Simulation summary

Zr3Cu4Si4 in Immm, r2SCAN structure, axes a < b < c by DFT-PBEsol -> ballistic conductance per unit area across the (001) plane 0.397 ×10¹⁵ S/m², ballistic conductance per unit area across the (100) plane 0.355 ×10¹⁵ S/m², ballistic conductance per unit area across the (010) plane 0.492 ×10¹⁵ S/m², ballistic conductance per unit area across the (110) plane 0.395 ×10¹⁵ S/m², ballistic conductance per unit area across the (101) plane 0.354 ×10¹⁵ S/m², ballistic conductance per unit area across the (011) plane 0.469 ×10¹⁵ S/m²
cubic Laves phase Al2Lu in Fd-3m, r2SCAN structure by DFT-PBEsol -> ballistic conductance per unit area across the (001) plane 0.525 ×10¹⁵ S/m², ballistic conductance per unit area across the (110) plane 0.542 ×10¹⁵ S/m², ballistic conductance per unit area across the (111) plane 0.550 ×10¹⁵ S/m²
Ir2Si in Pnma, r2SCAN structure, axes b < a < c by hybrid DFT (HSE06) -> ballistic conductance per unit area across the (111) plane 0.421 ×10¹⁵ S/m²
Al₂Ca₃Si₂ in Immm, #71, r2SCAN-optimized geometry with lattice parameters a < b < c by DFT-PBEsol -> ballistic conductance per unit area across the (001) plane 0.0686 ×10¹⁵ S/m², ballistic conductance per unit area across the (100) plane 0.273 ×10¹⁵ S/m², ballistic conductance per unit area across the (010) plane 0.216 ×10¹⁵ S/m², ballistic conductance per unit area across the (110) plane 0.262 ×10¹⁵ S/m², ballistic conductance per unit area across the (101) plane 0.267 ×10¹⁵ S/m², ballistic conductance per unit area across the (011) plane 0.213 ×10¹⁵ S/m²